DFT results

| Crystal | Symmetry | System | Method | ρ(300 K) [μΩ-cm] |
|---|---|---|---|---|
| TaRu2Al3 | P4mm, No. 99 | - | DFT-PBEsol | 46.6 |
| AuAg | P-3m1, No. 164 | - | DFT-PBEsol | 2.9 |
| ZrNbVW | F-43m, No. 216 | on the lattice of TiNbVW | DFT (r2SCAN) | 25.4 |
| Mo2IrRh | I4/mmm, No. 139 | - | DFT (r2SCAN) | 7.3 |
| Sc6Sn2C | Fm-3m, No. 225 | on the lattice of Sc6Sn2O | DFT-PBEsol | 42.5 |
| Pd5Al | P4/mmm | - | DFT (r2SCAN) | 10.9 |
| ScRhZnAu | Pmmm | - | DFT-PBEsol | 13.5 |
| HfZnNiAl | P63mc | - | DFT (r2SCAN) | 56.7 |